Simulation summary

PBEsol+U gives neutral Ti_{Li} in tetragonal TiBaLi2O4 [I-42m] (32-atom simulation cell) a net μ_spin per cell of 0.999 μ_B and a maximum spin magnetic moment on a single atom of 0.476 μ_B.
HSE06 gives monoclinic Cd5ZnS5Se [P2] a theoretical E_g of 2.1 eV.
LDA predicts that P_{C} (site 1 of 8) in monoclinic NbSi3C4 [Pm] (sublattice concentration 1/16) (remark: doubtful: it includes the strain energy of another functional's geometry) has a substitution energy of 1.1 eV.
HSE12s+SOC gives the (110) surface of PtZnIn [F-43m] (10.9 Å film) (remark: doubtful) a vacuum work function of 4.3 eV.
HSE03 predicts that neutral V_{Pt} (12-fold site) in tetragonal SnPt5P [P4/mmm] (28-atom simulation cell) has an average DOS within approximately ±0.4 eV of the Fermi level of 0.276 states/eV per atom.
DD-RSH-CAM+SOC gives rhombohedral Lu8O8H3F5 [R3m] a theoretical E_g of 7.3 eV.
PBEsol gives Si substituting for Ga (site 3 of 4) in In3Ga4PAs6 [Cm] (1 in 12) (remark: doubtful) a substitution energy of 1.1 eV.
HSE06 gives hexagonal Al3PdCa2 [P63/mmc] an average DOS within approximately ±0.4 eV of the Fermi level of 0.345 states/eV per atom.
HSE06 predicts that neutral V_{Ag} (site 2 of 7) in orthorhombic SnGaAg14 [Amm2] (32-atom simulation cell) has an average DOS within approximately ±0.4 eV of the Fermi level of 0.259 states/eV per atom.
r2SCAN gives Ga_{Se} in monoclinic CuAuSeS3 [P21/m] (with 25% gallium) an a-axis length of 4.641 Å, a cell length b of 6.941 Å, a unit-cell edge length c of 7.766 Å, an average of the 3 shortest interatomic distances from the doping site of 2.517 Å and a relative change in volume per atom of 0.413 %.
r2SCAN gives Al_{Si} (site 5 of 8) in monoclinic GeSi4C2 [Cm] (sublattice concentration 1/24) an average DOS within approximately ±0.4 eV of the Fermi level of 0.175 states/eV per atom.
PET-MAD-S 1.6 (machine-learned potential) predicts that monoclinic Al2In3N3P2 [Cm] has an E_f of -0.5 eV per atom.